Within transition-state theory with Eckart tunneling on PBE0-D3(BJ)//ωB97X-D3(BJ), the protonolysis reaction HfCl4(g) + H2O2(g) → Hf(OOH)Cl3(g) + HCl(g) (remark: the same calculation in ωB97M-V missed its lab check on rates) is found to have a log10 of the rate constant in cm³ molecule⁻¹ s⁻¹ (100 °C, high-pressure limit) of -14.3, a log10 of the rate constant in cm³ molecule⁻¹ s⁻¹ (200 °C, high-pressure limit) of -14.3, a log10 of the rate constant in cm³ molecule⁻¹ s⁻¹ (300 °C, high-pressure limit) of -14.2 and a log10 of the rate constant in cm³ molecule⁻¹ s⁻¹ (400 °C, high-pressure limit) of -14.1.
the vapor-phase oxidative addition (OA) step RhCl(CO) + N2H4 → Rh(NH2)2Cl(CO) was studied in transition-state theory with Eckart tunneling on CCSD(T)//ωB97X-D3(BJ) (remark: the same calculation in ωB97M-V missed its lab check on rates; part of the path wasn't followed, so the barrier may be higher; needs a change of spin, so may be far slower; a far lower saddle may exist; may be far slower at low pressure; another path may be far faster; its basis overbinds saddles with such heavy atoms, so the barrier is probably too low), where its log10 of the rate constant in cm³ molecule⁻¹ s⁻¹ (100 °C, triplet path, high-pressure limit) equals -19.8, its log10 of the rate constant in cm³ molecule⁻¹ s⁻¹ (200 °C, triplet path, high-pressure limit) equals -18.5, its log10 of the rate constant in cm³ molecule⁻¹ s⁻¹ (300 °C, triplet path, high-pressure limit) equals -17.5 and its log10 of the rate constant in cm³ molecule⁻¹ s⁻¹ (400 °C, triplet path, high-pressure limit) equals -16.8.
the gas-phase abstraction Ir(MeCp)(cod) + H → Ir(cyclo[C(CH2)CHCHCHCH])(cod) + H2 (cod: 1,5-cyclooctadiene) was studied in transition-state theory with Eckart tunneling on ωB97M-V//ωB97X-D3(BJ) (remark: not checked against measurements), where its log10 of the rate constant in cm³ molecule⁻¹ s⁻¹ (100 °C, high-pressure limit) equals -15.2, its log10 of the rate constant in cm³ molecule⁻¹ s⁻¹ (200 °C, high-pressure limit) equals -14.4, its log10 of the rate constant in cm³ molecule⁻¹ s⁻¹ (300 °C, high-pressure limit) equals -13.8 and its log10 of the rate constant in cm³ molecule⁻¹ s⁻¹ (400 °C, high-pressure limit) equals -13.4.
the gas-phase oxidative addition RhCp(CO) + CH3OH → RhH(CH3O)Cp(CO) was studied in transition-state theory with Eckart tunneling on ωB97M-V//ωB97X-D3(BJ) (remark: this method missed its lab check on rates; may be far slower at low pressure), where its log10 of the rate constant in cm³ molecule⁻¹ s⁻¹ (100 °C, high-pressure limit) equals -16.8, its log10 of the rate constant in cm³ molecule⁻¹ s⁻¹ (200 °C, high-pressure limit) equals -16.5, its log10 of the rate constant in cm³ molecule⁻¹ s⁻¹ (300 °C, high-pressure limit) equals -16.2 and its log10 of the rate constant in cm³ molecule⁻¹ s⁻¹ (400 °C, high-pressure limit) equals -16.0.
Within transition-state theory with Eckart tunneling on PW6B95-D3(BJ)//ωB97X-D3(BJ), the gas-phase reaction CH3C(O)OH + Si(O)(OSiH3)3 → CH2C(O)OH + Si(OH)(OSiH3)3 (second reactant: a molecular model of a non-bridging oxygen, which is an Si-O radical; surface modeled: silica) (remark: not checked against measurements; overstated, as the saddle lies below the reactants) is found to have a log10 of the rate constant in cm³ molecule⁻¹ s⁻¹ (100 °C, high-pressure limit) of -14.7, a log10 of the rate constant in cm³ molecule⁻¹ s⁻¹ (200 °C, high-pressure limit) of -15.1, a log10 of the rate constant in cm³ molecule⁻¹ s⁻¹ (300 °C, high-pressure limit) of -15.3 and a log10 of the rate constant in cm³ molecule⁻¹ s⁻¹ (400 °C, high-pressure limit) of -15.4.
the gas-phase abstraction NbCl5 + CH3 → NbCl4 + CH3Cl was studied in transition-state theory with Eckart tunneling on PBE0-D3(BJ)//ωB97X-D3(BJ) (remark: not checked against measurements), where its log10 of the rate constant in cm³ molecule⁻¹ s⁻¹ (100 °C, high-pressure limit) equals -13.7, its log10 of the rate constant in cm³ molecule⁻¹ s⁻¹ (200 °C, high-pressure limit) equals -13.4, its log10 of the rate constant in cm³ molecule⁻¹ s⁻¹ (300 °C, high-pressure limit) equals -13.2 and its log10 of the rate constant in cm³ molecule⁻¹ s⁻¹ (400 °C, high-pressure limit) equals -13.0.
Within transition-state theory with Eckart tunneling on ωB97M-V//ωB97X-D3(BJ), the gas-phase silylation SiHCl3 + Si2H6 → SiH3SiCl3 + SiH4 (remark: not checked against measurements) is found to have a log10 of the rate constant in cm³ molecule⁻¹ s⁻¹ (100 °C, high-pressure limit) of -51.5, a log10 of the rate constant in cm³ molecule⁻¹ s⁻¹ (200 °C, high-pressure limit) of -43.7, a log10 of the rate constant in cm³ molecule⁻¹ s⁻¹ (300 °C, high-pressure limit) of -38.6 and a log10 of the rate constant in cm³ molecule⁻¹ s⁻¹ (400 °C, high-pressure limit) of -35.0.
the bimolecular gas-phase addition step HCl + MoO2I2 → MoO(OH)ClI2 was studied in transition-state theory with Eckart tunneling on PW6B95-D3(BJ)//ωB97X-D3(BJ) (remark: not checked against measurements; part of the path wasn't followed, so the barrier may be higher; may be far slower at low pressure), where its log10 of the rate constant in cm³ molecule⁻¹ s⁻¹ (100 °C, high-pressure limit) equals -20.9, its log10 of the rate constant in cm³ molecule⁻¹ s⁻¹ (200 °C, high-pressure limit) equals -19.4, its log10 of the rate constant in cm³ molecule⁻¹ s⁻¹ (300 °C, high-pressure limit) equals -18.4 and its log10 of the rate constant in cm³ molecule⁻¹ s⁻¹ (400 °C, high-pressure limit) equals -17.6.
Within transition-state theory with Eckart tunneling on PBE0-D3(BJ)//ωB97X-D3(BJ), the bimolecular gas-phase addition step SiH4 + WOCl4 → WH(SiH3O)Cl4 (remark: not checked against measurements; may be far slower at low pressure) is found to have a log10 of the rate constant in cm³ molecule⁻¹ s⁻¹ (100 °C, high-pressure limit) of -26.6, a log10 of the rate constant in cm³ molecule⁻¹ s⁻¹ (200 °C, high-pressure limit) of -23.7, a log10 of the rate constant in cm³ molecule⁻¹ s⁻¹ (300 °C, high-pressure limit) of -21.9 and a log10 of the rate constant in cm³ molecule⁻¹ s⁻¹ (400 °C, high-pressure limit) of -20.5.
the gas-phase reaction CH3CH2OH + cyclo[NHSiH2NHSiH2] → CH3CH2OSiH2NHSiH2NH2 (second reactant: a molecular model of a silazane ring of two Si; surface modeled: silicon nitride) was studied in transition-state theory with Eckart tunneling on r²SCAN-D4//ωB97X-D3(BJ) (remark: not checked against measurements; a structure keeps a stray imaginary mode), where its log10 of the rate constant in cm³ molecule⁻¹ s⁻¹ (100 °C, high-pressure limit) equals -18.4, its log10 of the rate constant in cm³ molecule⁻¹ s⁻¹ (200 °C, high-pressure limit) equals -17.8, its log10 of the rate constant in cm³ molecule⁻¹ s⁻¹ (300 °C, high-pressure limit) equals -17.3 and its log10 of the rate constant in cm³ molecule⁻¹ s⁻¹ (400 °C, high-pressure limit) equals -16.9.
the WO2Cl + CH3Cl abstraction channel of the gas-phase WO2Cl2 + CH3 reaction was studied in transition-state theory with Eckart tunneling on r²SCAN-D4//ωB97X-D3(BJ) (remark: not checked against measurements; strong spin-orbit coupling is left out), where its log10 of the rate constant in cm³ molecule⁻¹ s⁻¹ (100 °C, high-pressure limit) equals -24.9, its log10 of the rate constant in cm³ molecule⁻¹ s⁻¹ (200 °C, high-pressure limit) equals -21.4, its log10 of the rate constant in cm³ molecule⁻¹ s⁻¹ (300 °C, high-pressure limit) equals -19.2 and its log10 of the rate constant in cm³ molecule⁻¹ s⁻¹ (400 °C, high-pressure limit) equals -17.6.
the vapor-phase ligand metathesis of MoO2Br2 with AlH3 giving MoH(O)2Br and AlH2Br was studied in transition-state theory with Eckart tunneling on r²SCAN-D4//ωB97X-D3(BJ) (remark: not checked against measurements; in ωB97M-V at 300 °C it's limited by collisions, so only an upper bound; overstated, as the saddle lies below the reactants), where its log10 of the rate constant in cm³ molecule⁻¹ s⁻¹ (100 °C, high-pressure limit) equals -9.4, its log10 of the rate constant in cm³ molecule⁻¹ s⁻¹ (200 °C, high-pressure limit) equals -9.3, its log10 of the rate constant in cm³ molecule⁻¹ s⁻¹ (300 °C, high-pressure limit) equals -9.3 and its log10 of the rate constant in cm³ molecule⁻¹ s⁻¹ (400 °C, high-pressure limit) equals -9.4.
the gas-phase reaction Si(CH3)3(OCH3) + Si(NH2)4 → Si(CH3)3(NH2) + Si(NH2)3(OCH3) (second reactant: a molecular model of an amino group; surface modeled: silicon nitride) was studied in transition-state theory with Eckart tunneling on ωB97M-V//ωB97X-D3(BJ) (remark: not checked against measurements; part of the path wasn't followed, so the barrier may be higher), where its log10 of the rate constant in cm³ molecule⁻¹ s⁻¹ (100 °C, high-pressure limit) equals -28.5, its log10 of the rate constant in cm³ molecule⁻¹ s⁻¹ (200 °C, high-pressure limit) equals -26.0, its log10 of the rate constant in cm³ molecule⁻¹ s⁻¹ (300 °C, high-pressure limit) equals -24.3 and its log10 of the rate constant in cm³ molecule⁻¹ s⁻¹ (400 °C, high-pressure limit) equals -23.2.
Within transition-state theory with Eckart tunneling on PW6B95-D3(BJ)//ωB97X-D3(BJ), the gas-phase ligand exchange Rh(acac)(cod) + BH3 → RhH(cod) + BH2OC(CH3)(CHC(CH3)(O)) (acac: acetylacetonate, cod: 1,5-cyclooctadiene) (remark: not checked against measurements; a lower saddle may exist; overstated, as the saddle lies below the reactants) is found to have a log10 of the rate constant in cm³ molecule⁻¹ s⁻¹ (100 °C, high-pressure limit) of -12.4, a log10 of the rate constant in cm³ molecule⁻¹ s⁻¹ (200 °C, high-pressure limit) of -12.7, a log10 of the rate constant in cm³ molecule⁻¹ s⁻¹ (300 °C, high-pressure limit) of -12.8 and a log10 of the rate constant in cm³ molecule⁻¹ s⁻¹ (400 °C, high-pressure limit) of -12.9.
Within transition-state theory with Eckart tunneling on r²SCAN-D4//ωB97X-D3(BJ), the gas-phase reaction MoF6 + Si(NH2)(OSiH3)3 → Mo(NH2)F5 + SiF(OSiH3)3 (second reactant: a molecular model of an amino group on oxide; surface modeled: silicon oxynitride) (remark: not checked against measurements) is found to have a log10 of the rate constant in cm³ molecule⁻¹ s⁻¹ (100 °C, high-pressure limit) of -20.0, a log10 of the rate constant in cm³ molecule⁻¹ s⁻¹ (200 °C, high-pressure limit) of -19.4, a log10 of the rate constant in cm³ molecule⁻¹ s⁻¹ (300 °C, high-pressure limit) of -19.0 and a log10 of the rate constant in cm³ molecule⁻¹ s⁻¹ (400 °C, high-pressure limit) of -18.7.
the gas-phase ligand exchange Ti(N(CH3)2)3Cp + AlH3 → TiH(N(CH3)2)2Cp + AlH2(N(CH3)2) was studied in transition-state theory with Eckart tunneling on r²SCAN-D4//ωB97X-D3(BJ) (remark: not checked against measurements; in ωB97M-V at 300 °C it's limited by collisions, so only an upper bound; part of the path wasn't followed, so the barrier may be higher; overstated, as the saddle lies below the reactants), where its log10 of the rate constant in cm³ molecule⁻¹ s⁻¹ (100 °C, high-pressure limit) equals -9.4, its log10 of the rate constant in cm³ molecule⁻¹ s⁻¹ (200 °C, high-pressure limit) equals -9.3, its log10 of the rate constant in cm³ molecule⁻¹ s⁻¹ (300 °C, high-pressure limit) equals -9.3 and its log10 of the rate constant in cm³ molecule⁻¹ s⁻¹ (400 °C, high-pressure limit) equals -9.3.